Simulation summary

According to SevenNet-l3i5 (machine-learned potential), orthorhombic Ag1 Cu5 Pb2 (Amm2) has a lowest zone-center optical phonon frequency (negative if imaginary) of 48.17 1/cm. According to LDA, tetragonal Cd1 Mg2 O4 Zn1 (P4/mmm) has a lowest zone-center optical phonon frequency (negative if imaginary) of 114.3 1/cm. According to MEAM (force field), CsCl-type PdAl (biaxially strained by -1% in the (110) plane) has a lowest zone-center optical phonon frequency (negative if imaginary) of 251.8 1/cm. At the PBEsol level, corundum-type Rh2O3 (biaxially strained by +3% in the (0001) plane) shows a lowest zone-center optical phonon frequency (negative if imaginary) of 195.2 1/cm. According to PET-OMat-S (machine-learned potential), orthorhombic Co1 Ge1 Pt1 Si1 (Pmm2) has a lowest zone-center optical phonon frequency (negative if imaginary) of 119.4 1/cm. According to PET-MAD-S 1.6 (machine-learned potential), GaAl2F9 (P-3m1) has a lowest zone-center optical phonon frequency (negative if imaginary) of 57.13 1/cm. According to PET-OMat-S (machine-learned potential), rhombohedral Ag1 Al2 Cu2 (R-3m) has a lowest zone-center optical phonon frequency (negative if imaginary) of 72.82 1/cm. According to PBEsol, trigonal C2 Na2 Pd1 (P-3m1) (+2.4% (0001) biaxial strain, out-of-plane dimension fixed) has a lowest zone-center optical phonon frequency (negative if imaginary) of 81.26 1/cm. At the PBE level, cubic Au1 Li3 (Fm-3m) shows a lowest zone-center optical phonon frequency (negative if imaginary) of 162.8 1/cm. According to r2SCAN+rVV10, trigonal Te (P3121) has a lowest zone-center optical phonon frequency (negative if imaginary) of 87.67 1/cm. According to PBEsol, orthorhombic ZnSiN2 (Pna21) (+0.75% [100] uniaxial strain) has a lowest zone-center optical phonon frequency (negative if imaginary) of 139.7 1/cm, a mean clamped-ion dielectric constant of 5.166 and a long-wavelength index of refraction (isotropic average) of 2.273. Experimentally, ZnSiN2 (Pna21) has a refractive index of 2.205 (film, at 676.4 nm, along c, TE max guided mode, assumed to be n_z). At the vdW-DF-cx level, trigonal Co1 Mg1 O2 (P3m1) (remark: not the ground state) shows a lowest zone-center optical phonon frequency (negative if imaginary) of 119.0 1/cm. At the PET-MAD-S 1.6 (machine-learned potential) level, monoclinic Ge1 Sb4 Se8 Sn1 (Cm) shows a lowest zone-center optical phonon frequency (negative if imaginary) of -115.5 1/cm. According to PET-OMAD-S (machine-learned potential), orthorhombic Mo1 N2 W1 (Pmm2) (biaxially strained by +3% in the (001) plane) has a lowest zone-center optical phonon frequency (negative if imaginary) of 129.8 1/cm. At the PET-OMat-S+D3(BJ) (machine-learned potential) level, 4H-ZnS (biaxially strained by +1.6% in the (0001) plane) shows a lowest zone-center optical phonon frequency (negative if imaginary) of 56.86 1/cm. According to SevenNet-l3i5 (machine-learned potential), tetragonal Ge2 W1 (I4/mmm) has a lowest zone-center optical phonon frequency (negative if imaginary) of 121.8 1/cm.